Computed values

According to evGW0@PBEsol, BeHgMg2Se4 [R3m] (on the lattice of BeHgMg2S4) has a computed smallest direct gap of 2.142 eV.
According to MACE-MPA-0 (machine-learned potential), Sc4PAsBi2 [P2/m, No. 10] (at a pressure of 1.5 GPa) has a lowest optical phonon at the zone centre (negative if imaginary) of 58.12 cm⁻¹.
At the PBEsol level, HfMo2O [Cmmm, No. 65] shows a density of states within about 0.2 eV of the Fermi level of 0.661 states/eV per atom, a mean Fermi velocity of 4.070 10⁵ m/s, a Drude plasma energy (mean over directions) of 5.177 eV and a resistivity times mean free path, ρλ (mean over directions) of 9.366 10⁻¹⁶ Ω m².
At the r2SCAN+rVV10 level, Sn4Se3Te [R-3m, No. 166] shows a volume of 28.0 Å³/atom.
According to PBEsol, AgAlSe2 [I-42d, No. 122] (lattice fixed to that of AgAlS2) has a computed band gap of 1.61 eV. Measurements on unstrained AgAlSe2 (chalcopyrite, I-42d) find a band gap of 2.55 eV.
At the PBEsol level, tetragonal AgInSe2 ((110) plane strained biaxially by +0.5%) shows a lowest optical phonon at the zone centre (negative if imaginary) of 27.23 cm⁻¹.
According to PBEsol, CaFeCoP2 [I-4m2] has a density of states within about 0.2 eV of the Fermi level of 0.508 states/eV per atom, a shear modulus (Hill average) of 97.17 GPa, a Young's modulus (Hill average) of 229.3 GPa, an elastic constant C11 of 293.8 GPa, an elastic constant C12 of 86.73 GPa and an elastic constant C13 of 69.31 GPa.
According to r2SCAN+D3(BJ), HfZrSnS6 [R3, No. 146] has a computed band gap of 0.79 eV.
At the r2SCAN+rVV10 level, Re2MoS3Se2Te [Cm] shows a formation energy of -0.48 eV/atom.
At the HISS level, GaPSSe3 [P1, No. 1] shows a computed smallest direct gap of 3.384 eV.
According to r2SCAN+D3(BJ), 2H-WS2 [P63/mmc, No. 194] (+2% uniaxial strain parallel to [11-20]) has a computed band gap of 1.10 eV. In experiments on unstrained WS2 (P63/mmc), the band gap is 1.35 eV (indirect, bulk).
According to r2SCAN, K3InBr4 [I4/mmm] (+2.4% biaxial strain in the (001) plane) has a lattice constant a of 6.767 Å, a lattice constant c of 13.16 Å, a density of 3.041 g/cm³, a mean distance to the nearest neighbour of 3.287 Å, a shortest distance from In to its first shell of neighbours of 3.303 Å and a longest distance from In to its first shell of neighbours of 3.383 Å.
At the WC level, Mo3Bi [Pm-3n, No. 223] shows a volume of 17.4 Å³/atom.
At the vdW-DF3-opt2 level, HfSnSe2Te2 [P3m1, No. 156] shows a volume of 28.6 Å³/atom.
At the HSE06 level, CdZn3Hg2S5Se [Cm, No. 8] ((001) plane strained biaxially by +1.2%) shows a volume of 23.5 Å³/atom.
At the HSE06 level, In6AlP7 [I-4m2, No. 119] shows a computed smallest direct gap of 1.645 eV.